[DFT-r2SCAN] Ca2Co2RhIr2B4 in Fmmm, orthorhombic, 193Ir nuclear gamma resonance (NGR) spectrum: Ir IS vs. Ir metal = 0.14 mm/s